DFT results

At the PET-OMat-S (machine-learned potential) level, Hf2TiNb2C2N3 in Imm2 shows a transverse sound velocity v_t of the polycrystalline aggregate of 3.874 km s⁻¹ and a Debye temperature from elastic wave velocities of 571.5 K. According to SevenNet-0 (machine-learned potential), Sc6YGaN8 in P-1 has a transverse sound velocity v_t of the polycrystalline aggregate of 4.501 km s⁻¹ and a Debye temperature from elastic wave velocities of 657.0 K. According to MACE-MPA-0 (machine-learned potential), HfZrGe2O8 in I-4 has a transverse sound velocity v_t of the polycrystalline aggregate of 3.591 km s⁻¹ and a Debye temperature from elastic wave velocities of 542.5 K. According to PET-OMAD-S+D3(BJ) (machine-learned potential), CsPbBrCl2 in Pmn21 has a transverse sound velocity v_t of the polycrystalline aggregate of 1.320 km s⁻¹ and a Debye temperature from elastic wave velocities of 138.5 K. At the MACE-MPA-0+D3(BJ) (machine-learned potential) level, Na2Sb2TeSe3 in Pm shows a transverse sound velocity v_t of the polycrystalline aggregate of 1.968 km s⁻¹ and a Debye temperature from elastic wave velocities of 219.1 K. According to rigid-ion Morse (force field), Mg2TiGeO6 in R3 has a transverse sound velocity v_t of the polycrystalline aggregate of 4.436 km s⁻¹ and a Debye temperature from elastic wave velocities of 678.6 K. At the DFT (PBEsol) level, HfGeZrTiO8 in P2 shows a transverse sound velocity v_t of the polycrystalline aggregate of 3.013 km s⁻¹ and a Debye temperature from elastic wave velocities of 436.3 K. At the SevenNet-l3i5 (machine-learned potential) level, HfSn2GeO8 in P-1 shows a transverse sound velocity v_t of the polycrystalline aggregate of 3.606 km s⁻¹ and a Debye temperature from elastic wave velocities of 524.4 K. According to PET-OMAD-S (machine-learned potential), SnSiGe2 in Cm has a transverse sound velocity v_t of the polycrystalline aggregate of 2.580 km s⁻¹ and a Debye temperature from elastic wave velocities of 294.2 K. According to PET-OMat-S (machine-learned potential), K4CdAsP in R3m has a transverse sound velocity v_t of the polycrystalline aggregate of 1.781 km s⁻¹ and a Debye temperature from elastic wave velocities of 175.7 K. At the MACE-MPA-0 (machine-learned potential) level, NaLi3Cu4O4 in Imm2 shows a transverse sound velocity v_t of the polycrystalline aggregate of 2.693 km s⁻¹ and a Debye temperature from elastic wave velocities of 379.7 K. At the MACE-MPA-0 (machine-learned potential) level, Li4Zn4As3P in P-43m shows a transverse sound velocity v_t of the polycrystalline aggregate of 2.864 km s⁻¹ and a Debye temperature from elastic wave velocities of 366.4 K. At the PET-OMAD-S (machine-learned potential) level, Al3GaSb4 in P-43m shows a transverse sound velocity v_t of the polycrystalline aggregate of 2.503 km s⁻¹ and a Debye temperature from elastic wave velocities of 269.2 K. According to DFT-LDA, Sn3SiGe4 in P-43m has a transverse sound velocity v_t of the polycrystalline aggregate of 2.740 km s⁻¹ and a Debye temperature from elastic wave velocities of 307.2 K. At the SevenNet-0 (machine-learned potential) level, Sc2AlGaO6 in Cm shows a transverse sound velocity v_t of the polycrystalline aggregate of 4.061 km s⁻¹ and a Debye temperature from elastic wave velocities of 592.4 K. At the PET-OMat-S (machine-learned potential) level, Cd2Zn8Te5SSe4 in Pm shows a transverse sound velocity v_t of the polycrystalline aggregate of 1.953 km s⁻¹ and a Debye temperature from elastic wave velocities of 215.7 K. At the PET-OMat-S (machine-learned potential) level, AlInGa2S6 in R3 shows a transverse sound velocity v_t of the polycrystalline aggregate of 2.505 km s⁻¹ and a Debye temperature from elastic wave velocities of 311.9 K. At the MACE-MPA-0 (machine-learned potential) level, Ca2Mg2CdO5 in Immm shows a transverse sound velocity v_t of the polycrystalline aggregate of 4.225 km s⁻¹ and a Debye temperature from elastic wave velocities of 605.4 K. At the MACE-MPA-0 (machine-learned potential) level, Hf5ScFeSb2 in Amm2 shows a transverse sound velocity v_t of the polycrystalline aggregate of 2.032 km s⁻¹ and a Debye temperature from elastic wave velocities of 246.4 K. According to MACE-MPA-0 (machine-learned potential), Ti4Pt4SiGe3 in P-43m has a transverse sound velocity v_t of the polycrystalline aggregate of 2.450 km s⁻¹ and a Debye temperature from elastic wave velocities of 314.2 K. According to PET-MAD-S 1.6 (machine-learned potential), Hf4ZrCN4 in Imm2 has a transverse sound velocity v_t of the polycrystalline aggregate of 3.443 km s⁻¹ and a Debye temperature from elastic wave velocities of 496.7 K. According to PET-OMat-S (machine-learned potential), HfTiW2O8 in P1 has a transverse sound velocity v_t of the polycrystalline aggregate of 3.288 km s⁻¹ and a Debye temperature from elastic wave velocities of 487.8 K. At the DFT (PBE) level, Y4P2Se2S in P-42m shows a transverse sound velocity v_t of the polycrystalline aggregate of 1.444 km s⁻¹ and a Debye temperature from elastic wave velocities of 155.0 K. According to r2SCAN+rVV10, Li2NbBiO6 in R3 has a transverse sound velocity v_t of the polycrystalline aggregate of 2.410 km s⁻¹ and a Debye temperature from elastic wave velocities of 354.4 K. At the DFT (PBE) level, BaSrZrTiO6 in F-43m shows a transverse sound velocity v_t of the polycrystalline aggregate of 4.124 km s⁻¹ and a Debye temperature from elastic wave velocities of 568.0 K. At the DFT-LDA level, ScLaBiAlO6 in R3 shows a transverse sound velocity v_t of the polycrystalline aggregate of 3.413 km s⁻¹ and a Debye temperature from elastic wave velocities of 497.8 K. At the r2SCAN meta-GGA level, Hf3ZrN4 in Pm-3m shows a transverse sound velocity v_t of the polycrystalline aggregate of 3.718 km s⁻¹ and a Debye temperature from elastic wave velocities of 542.6 K. According to MACE-MPA-0 (machine-learned potential), CaZn4Cu in Cmmm has a transverse sound velocity v_t of the polycrystalline aggregate of 2.407 km s⁻¹ and a Debye temperature from elastic wave velocities of 308.5 K. According to SevenNet-0+D3(BJ) (machine-learned potential), Ti2SnSi3O12 in P1 has a transverse sound velocity v_t of the polycrystalline aggregate of 2.372 km s⁻¹ and a Debye temperature from elastic wave velocities of 312.1 K. According to MACE-MPA-0 (machine-learned potential), Ti3Co3Si2Ge in P-6 has a transverse sound velocity v_t of the polycrystalline aggregate of 3.464 km s⁻¹ and a Debye temperature from elastic wave velocities of 488.5 K. At the MACE-MPA-0 (machine-learned potential) level, Ti2TaNbO8 in Immm shows a transverse sound velocity v_t of the polycrystalline aggregate of 3.608 km s⁻¹ and a Debye temperature from elastic wave velocities of 533.4 K. According to SevenNet-l3i5 (machine-learned potential), Cd4TeSe2S in P-42m has a transverse sound velocity v_t of the polycrystalline aggregate of 1.610 km s⁻¹ and a Debye temperature from elastic wave velocities of 172.9 K.